Calculated properties

With SG4, we obtain for PtRuMoTa (space group Ama2, #40) a D(E) averaged from about 0.2 eV below to about 0.2 eV above EF of 0.912 states/eV per atom. With SevenNet-0 (machine-learned potential), we obtain for LaRhF6 (space group R-3) a second-order elastic constant C44 of 21.03 GPa, a Poisson's ratio (Voigt–Reuss–Hill average) of 0.161, a polycrystalline P-wave velocity of 2.664 km s⁻¹, an aggregate shear-wave velocity VS of 1.693 km s⁻¹ and an elastic Debye temperature θD of 216.2 K. Calculations on ScSb3Se3Te3 (space group Pm, #6) with rVV10 yield an atomic volume of 30 Å^3/atom. With r2SCAN+SOC, we obtain for Sn3RhIr2Mg3 (space group P-62m, #189) (on the lattice of Mg3Ir2RhGa3) a D(E) averaged from about 0.2 eV below to about 0.2 eV above EF of 0.363 states/eV per atom. Calculations on MoW4Ta (space group P-1, #2) with r²SCAN yield a D(E) averaged from about 0.4 eV below to about 0.4 eV above EF of 0.370 states/eV per atom and a highest Γ-point phonon frequency of the simulation cell of 254.4 cm⁻¹. With r2SCAN+D3(BJ), we obtain for Si2CGe (space group Fmm2, #42) (-1.6% uniaxial strain along [001]) a D(E) averaged from about 0.2 eV below to about 0.2 eV above EF of 0.030 states/eV per atom. Calculations on ZnTi2La (space group P4/mmm, #123) (on the lattice of LaSc2Zn) with LDA (remark: doubtful) yield a D(E) averaged from about 0.2 eV below to about 0.2 eV above EF of 1.774 states/eV per atom. Calculations on Lu5Y3O4 (space group C2, #5) with SevenNet-0 (machine-learned potential) yield a lowest ω_opt(Γ) (< 0 if imaginary) of 45.05 cm⁻¹. Calculations on CoNiTa4 (space group I422, #97) (+1% uniaxial strain along [001]) with EAM (force field) yield a lowest ω_opt(Γ) (< 0 if imaginary) of 69.88 cm⁻¹. With r2SCAN+D3(BJ)-ATM, we obtain for Bi3S3O2 (space group I4/mmm, #139) (+1.5% uniaxial strain along [100]) a total energy per atom referenced to zero strain of 1.444 meV/atom and a stress along the uniaxial loading direction (positive for tension) of 1.501 GPa. With HSE06, we obtain for ZrLa2CaO6 (space group R3, #146) a theoretical minimum vertical band gap of 6.130 eV. Calculations on NaLaTi2O6 (space group C2/m) with HSE06 yield an atomic volume of 16 Å^3/atom. Calculations on Ga2AlP2Bi (space group Imm2, #44) (on the lattice of Ga2AlP2Sb) with GGA-PBEsol yield a theoretical minimum vertical band gap of 0.214 eV. Calculations on NbZr2C2N (space group P-3m1, #164) with PET-OMAD-S (machine-learned potential) yield a formation enthalpy of -1.2 eV per atom. When MoO3 (Pnma) is measured, the refractive index is 2.3. With HSE06+BSE, we obtain for MoO3 (space group P63) an EB of the lowest-lying direct exciton of 0.676 eV, an energy of the first bright exciton of 3.362 eV and a refractive index at 589 nm including excitonic effects of 2.611. Calculations on Sn2PAs (space group R3m, #160) with r²SCAN yield a hole effective mass (harmonic mean over directions) of 0.534 mₑ. With N12, we obtain for magnesium orthotitanate (Mg2TiO4) (space group C2/m, #12) (on the lattice of Mg2HfO4) a theoretical minimum vertical band gap of 2.418 eV. Calculations on SnCuSbTe (space group R3m, #160) with LAK yield a D(E) averaged from about 0.2 eV below to about 0.2 eV above EF of 0.098 states/eV per atom. Calculations on zinc-blende gallium nitride (-1.6% biaxial strain in the (001) plane) with Stillinger-Weber (force field) yield a total energy per atom referenced to zero strain of 6.117 meV/atom and an average in-plane normal stress (+ tensile, − compressive) of -5.401 GPa. Calculations on TaNa2FrO4 (space group I-42m, #121) with LDA yield a formation enthalpy of -2.5 eV per atom. With PET-OMAD-S+D3(BJ) (machine-learned potential), we obtain for Y2Sc2AlN5 (space group R3m) (+1% uniaxial strain along [1-100]) a total energy per atom referenced to zero strain of 1.089 meV/atom and a stress along the uniaxial loading direction (positive for tension) of 3.028 GPa. Calculations on V6RuMo (space group Amm2) with MACE-MPA-0 (machine-learned potential) yield a lowest ω_opt(Γ) (< 0 if imaginary) of 167.8 cm⁻¹. Calculations on SnSi4 (space group C2/m, #12) with r²SCAN yield a density of 3.381 g/cm^3, a mean nearest-neighbor separation of 2.394 Å, a unit-cell parameter a of 13.29 Å, a unit cell dimension b of 3.997 Å, a lattice parameter c of 9.818 Å and an interaxial angle β in the conventional cell of 119.5 deg. With LDA, we obtain for Zn4CaS5 (space group I-4m2, #119) a theoretical energy band gap of 1.9 eV. Calculations on TiNb5W2Al4 (space group I4mm) (+3.6% shear strain between [110] and [001]) with HSE06 yield a theoretical energy band gap of 0.0 eV. Calculations on ZrSiC2 (space group P3m1, #156) with GW (G0W0@r2SCAN) yield a theoretical energy band gap of 1.2 eV. Calculations on AlLuCO (space group P63mc, #186) with SCAN yield an atomic volume of 13 Å^3/atom. Calculations on CuCd5 (space group P4/mmm, #123) with r²SCAN yield an atomic volume of 20 Å^3/atom. With r²SCAN, we obtain for W3V2Hf2 (space group R-3m, #166) an ab-plane electron-phonon resistivity at 300 K of 39.59 μΩ cm, a c-axis electron-phonon resistivity at 300 K of 36.12 μΩ cm, an electron-phonon coupling strength λ of 0.701 and a mean free path le of conduction electrons at 300 K of 2.917 nm. Calculations on Fe2Co3Pd (space group P4mm) with SevenNet-0 (machine-learned potential) (remark: doubtful: it relaxed to a cell whose proportions differ from the given one's by over 8%) yield a second-order elastic constant C44 of 88.01 GPa, a Poisson's ratio (Voigt–Reuss–Hill average) of 0.340, a polycrystalline P-wave velocity of 4.178 km s⁻¹, an aggregate shear-wave velocity VS of 2.059 km s⁻¹ and an elastic Debye temperature θD of 298.7 K. Calculations on CsGaAsH (space group P3m1) with GGA-PBEsol yield a lowest ω_opt(Γ) (< 0 if imaginary) of 66.79 cm⁻¹. Calculations on V2ZnTe4 (space group C2/m, #12) with r2SCAN+rVV10 yield a net spin moment of 0.6 μB per atom.